crystal	symmetry	system	method	remark	result
isolated slab with 4 metal-atom layers built from bulk ferroelectric Pca21 Hf₀.₅Zr₀.₅O₂ in the (011) orientation	-	polar axis c, Hf and Zr in alternate planes, with 3 H2O taken up on each face and 1 × (H⁺ taken off on the positive face and H⁺ added on the negative face) per 37 Å² cell	one-shot HSE06 on r²SCAN+rVV10 orbitals and geometries	not checked against measurements; the bare film is only metastable	cumulative H₂O adsorption energy per cell on the initially bare film (negative if energetically favoured) -8.090 eV
Sc-O bond breaking by HCl(aq) in Sc₂O₃ modeled as a Sc(OH)F(H₂O)-OSc(OH)₂(H₂O) cluster	-	3 further explicit waters, etchant at 1 mol/L, its parts already together, a path on which the metal first binds the new group	PBE0-D3(BJ)/SMD//B3LYP-D4	this method missed its lab check; the change with temperature is unreliable; the metal has fewer neighbors than in many solids, so may react far more easily than its film; the metal may hold too few waters; ωB97M-V's barriers on metals are below measured ones; forms with a further bridge, which can be much lower, were left out	log10 of the reaction rate per bond in 1/s from the Eyring equation at 80 °C with the preassociated etchant complex at 1 M 5.9
amorphous In-Zn oxide (In:Zn = 2:1)	-	O atom (neighbours Zn at 1.88 Å (which has 3 O), In at 2.04 Å (6 O), In at 2.13 Å (5 O)), defect-free, quenched sample 6, 1 eV broadening, energy scale calibrated to ZnO's measured peak	LAK with a full core hole on r²SCAN geometries	such values missed their lab check; a learned potential made the glass	X-ray absorption onset E_onset at the O K edge (0.25 Mb criterion) 531.18 eV; spectral centroid E_c of the oxygen K-edge absorption in the range 528 to 548 eV 538.37 eV; position of the 1st of 3 absorption peaks at the O K edge 532.8 eV; O K-edge NEXAFS peak energy (2nd peak out of 3) 536.4 eV; oxygen K-edge NEXAFS peak position (3rd peak out of 3) 540.4 eV
In_Hf near the a-HfO₂/a-InGa₃Zn₂O₈ interface	-	0.4 Å into the amorphous HfO2 from interface 1, at a site bonded to 6 O	hybrid DFT (HSE06)	one site in one model; involves a charge at which the stack's own anions bond to each other; not converged with the cell's size; this method missed its lab check	effective correlation energy U_eff at charge state 0 -0.94 eV
monoclinic hafnium oxide	-	S–Ba defect pair (S_{O}–Ba_{Hf}), charge +2, on the O site with 3 Hf at 2.04 to 2.14 Å	DFT (r2SCAN)	-	q_Bader(O) for one atom 4.6 Å from the defect center -1.34 e; q_Bader(O) for one atom 5.6 Å from the defect center -1.31 e
reaction ZrCl₂* → ZrCl* + Cl* on Al-terminated D023-ZrAl₃(110)	-	-	rev-vdW-DF2	this method puts whole depositions too far uphill	reaction energy at infinite separation of the adsorbed species 0.10 eV
perovskite-phase SrHfO₃ with 1 lanthanum and 1 sodium co-substituted for strontium in every 8 formula units	-	lowest arrangement found, stress-free, space group Pm, pseudocubic axes a ≤ b ≤ c	r²SCAN+rVV10	this method missed its lab check; its force constants are noisier than usual	frequency of the soft mode polarized along a 134 cm^-1; soft-mode frequency (E ∥ b) 205 cm^-1; c-axis soft-mode frequency 205 cm^-1; soft-mode share of the a-axis lattice permittivity 0.13; soft-mode dielectric strength normalised to the sum over all polar phonons (E ∥ b) 0.12; c-axis soft-mode contribution normalized to the c-axis ionic dielectric constant 0.10
polar orthorhombic (Pca21) HfO₂ with Gd on 12.5% of the cation sites and F on 6.25% of the anion sites	-	stress-free, one quasi-random Hf28Gd4O60F4 cell, single domain, axis 1 the long one and 3 along the polarization as counted from fluorite	r²SCAN+rVV10	-	e33 (clamped-ion) 0.54 C m⁻²; ionic contribution to the piezoelectric coefficient e33 -1.78 C m⁻²; C33 (clamped-ion) 425 GPa
bare tungsten (110) substrate	-	band of the Mo-O stretch of O bonded to Mo and W (mixed with the W-O stretch of O bonded to Mo and W; one mode per cell) at the reacting site before the step MoO2Cl* → MoO2* + Cl* (earlier: MoO2Cl2 dissociates at its bond to Cl), 1.1 nm² cell	DFT-PBEsol	such values missed their lab check in r2SCAN+rVV10; other bonds also changed, which the equation doesn't show	vibrational frequency in the harmonic approximation 646 cm^-1
bare Rh(100) following hydrogen adsorption, 7.0 × 10¹⁴ cm⁻² H added	-	1.15 nm² cell	r²SCAN+rVV10	its electronic state is in doubt	number of back bonds broken in the simulation cell 0
Co/Si-terminated CoSi₂(110) with adsorbed CH₃CNC(CH₂)CH₂	-	-	rev-vdW-DF2	the surface itself rearranges	nearest-neighbour C_ads–Si_surf distance 1.92 angstrom; nearest-neighbour C_ads–Co_surf distance 2.33 angstrom; nearest-neighbour N_ads–Co_surf distance 2.09 angstrom; max. C-C bond length (adsorbate) 1.52 angstrom; maximum C–N bond distance in the adsorbate 1.47 angstrom
cubic ruthenium monosilicide	Pm3̄m	C randomly substituted for Ru, 6.1 per 100 lattice sites, or 12% of the Ru sites, atoms at rest, averaged over directions	LDA + Kubo-Greenwood on PBEsol geometries	the lattice partly rebuilt itself on relaxing	ρ_0 144 μΩ-cm; residual electrical resistivity normalized by defect concentration 23 μΩ cm per % of sites